DFT results

An In atom (bonded to 5 O at 2.04 to 2.29 Å) in low-density amorphous InGaZnO₄ (5.24 g/cm³) (quenched, defect-free, sample ID 3) was studied in LAK on r2SCAN geometries (remark: such values missed their lab check, which had only other elements; a learned potential made the glass; the sign means little, as η is near 1), where its ¹¹⁵In nuclear quadrupole coupling constant (C_Q) equals 143 MHz.